Formula  Space group  System  Theory  Remark  Result
In adatom on a free-standing 1T-HfS2 monolayer with a nearest-neighbour S divacancy across the layer, one vacancy in the top and one in the bottom face  -  where the atom settles on the sheet  r²SCAN+rVV10  this method missed its lab check  distance from the sheet's mid-plane 2.85 Å
amorphous phase of In-Ga-Zn-O with 1:2:1 cation stoichiometry  -  Ga atom (bonded to 4 O; 3.19 Å from the defect) at interstitial H (charge -1; as H on metal; nearest metals Zn at 1.6 Å, Ga at 1.8 Å, In at 3.1 Å, Ga at 3.2 Å and Ga at 3.2 Å)  HSE06 on r²SCAN geometries  such values missed their lab check; a learned potential made the glass; usually not the lowest form at this charge  quadrupole coupling C_Q of ⁷¹Ga -9.9 MHz
H-capped silicon (100)-(2×1) surface, one H on each atom of the dimers  -  reaction Si-H* + HfI4 → Si-I* + HfHI3, 1.18 nm² of surface per supercell  r²SCAN+rVV10  not checked against measurements  reaction energy (from the separated reactants to the adsorbed products) 0.13 eV; reaction energy (from the separated reactants to the separated products) 1.02 eV; desorption energy of the gaseous product 0.89 eV
zinc-blende SiGe  F-43m  defect pair of a phosphorus atom occupying a germanium lattice site and a vacant silicon site, an ordered alloy, charge -2, spin 1/2, about Cs symmetry, nucleus: Si with 4 Ge at 2.40 to 2.44 Å, 4.44 Å from the atom with the most spin, mean of 2 alike  PBEsol on HSE06 geometries  -  net spin on the atom (in its Voronoi cell) 0.012 electrons